We ran MVS on Ag3Cu4 intermetallic (No. 139) and found that its N(E) within ~0.2 eV of EF is 0.291 states/eV per atom. We ran PBEsol on HfMo3C2N2 (R-3m) (remark: without LO-TO splitting) and found that its ω_max(Γ) is 676 cm-1. When vanadium niobium molybdenum carbide (V2Nb3MoC4) (No. 156) is calculated with PET-OMat-S (machine-learned potential), the V/N is 12 Å³/atom. When CaBa2Se2F2 (No. 115) is calculated with MS0, the theoretical energy gap is 3.3 eV. When Cu4AlGa3O8 (P1) is calculated with r2SCAN+rVV10 (remark: doubtful: it includes the strain energy of another functional's geometry), the E_form is -1.6 eV/atom. We ran PBEsol on Ti5Al4 intermetallic (No. 193) and found that its E_form is -0.3 eV/atom. We ran r2SCAN on Ru5Cu2Ni intermetallic (No. 166) and found that its V/N is 13 Å³/atom. When Cd2ZnBe2SSe4 (No. 9) (ordered, space group P1, 58% unlike pairs) is calculated with r2SCAN, the effective mass of electrons is 0.18 m₀. We ran B3LYP on SnPbCd2Br4I4 (P-1) (+0.75% biaxial strain in the (100) plane) and found that its theoretical energy gap is 3.3 eV. We ran r2SCAN on MnFe3Co3 (Fmm2) (-1.2% uniaxial strain along [010]) and found that its largest Co–ligand distance in the first coordination shell is 2.497 Å and its average transverse strain is 0.281 %. We ran r2SCAN on LiRhSi2 (P4/nmm) and found that its ρ is 4.755 g/cm^3, its avg. NN distance rNN is 2.441 Å, its cell parameter a is 3.551 Å, its c is 9.197 Å and its Li-site bond length averaged over the 13 nearest neighbours is 2.893 Å. When molybdenum niobium sulfide (MoNbS4) (No. 38) is calculated with HSE06+D3(BJ), the N(E) within ~0.4 eV of EF is 0.319 states/eV per atom. When vanadium chromium phosphide (VCrP) (No. 189) is calculated with MACE-MPA-0 (machine-learned potential), the softest optical mode frequency at q = 0 (negative if unstable) is 121.5 cm-1. We ran HSE06 on CdMgCa4P2As2 (No. 8) (ε_biax = -0.5% in the (001) plane) and found that its largest P–ligand distance in the first coordination shell is 2.941 Å and its out-of-plane strain ε⊥ for the (001) orientation is 0.446 %. When lead cadmium selenide (PbCdSe2) (No. 186) ([11-20] axis strained uniaxially by -4.5%) is calculated with LDA, the theoretical energy gap is 0.7 eV. When CuP2CrSe6 (No. 5) is calculated with B3PW91, the largest local spin magnetic moment μ_spin is 3.091 Bohr magnetons. When CaSrNI (No. 166) is calculated with r2SCAN, the V/N is 25 Å³/atom. When beta-RuNb is calculated with rSCAN, the theoretical energy gap is 0.0 eV. We ran r2SCAN on BaMgAg2Al (I-4m2) (+0.5% uniaxial strain along [110]) and found that its V/N is 25 Å³/atom. When VTi2Si3C6 (P3m1) (at 2 GPa) is calculated with r2SCAN, the N(E) within ~0.4 eV of EF is 0.273 states/eV per atom. We ran PBEsol on titanium platinum nickel silicide (Ti2PtNiSi2) (No. 160) (remark: without LO-TO splitting) and found that its ω_max(Γ) is 343 cm-1. We ran PBEsol on YBO2Se (Cmc21) and found that its E_form is -2.5 eV/atom. When magnesium molybdenum indium oxide (Mg2MoInO6) (No. 146) (ε_biax = -1% in the (0001) plane) is calculated with CAM-B3LYP, the largest local spin magnetic moment μ_spin is 0.888 Bohr magnetons. When BaMn2NP (Cmcm) (at 10 GPa) is calculated with r2SCAN (remark: not the ground state), the magnetic moment per atom is 1.2 μB/atom.